Computed values

| Compound | Space group | Case | Method | net magnetization [μ_B/atom] |
|---|---|---|---|---|
| C12H11Cl3CoN6 | P-1 | at 1 GPa | OFR2 | 0.1 |
| MgNi2O3 | C2/m | - | vdW-DF-cx | 0.5 |
| Sc₅Co₄Pb | P4/mmm, tetragonal | - | r²SCAN | 0.1 |
| FeNi₅ | P4/mmm, tetragonal | - | r²SCAN | 1.1 |
| Ni5Ag3 | Fmmm | -3.6% uniaxial strain along [100] | TM | 0.3 |
| Ni5Al3 | P3m1 | spins ferromagnetic | r²SCAN | 0.2 |
| PbVS₃ | Cmc2₁, orthorhombic | on the lattice of BaVS3 | WC | 0.1 |
| Co₃CuAl₂ | P3m1, trigonal | at 4.5 GPa | GAM | 0.8 |
| Ni2Co3Ru5 | Amm2 | Amm2 order with 30% unlike pairs | OFR2 | 0.6 |
| BaSrCo₂O₆ | P4/mmm, tetragonal | started as P4/mmm | AM05 | 0.5 |
| CoSeS | Pmn2₁, orthorhombic | spins alternating (110) planes | r²SCAN | 0.0 |
| CaNiO₂ | P4/mmm, tetragonal | - | r²SCAN+SOC | 0.1 |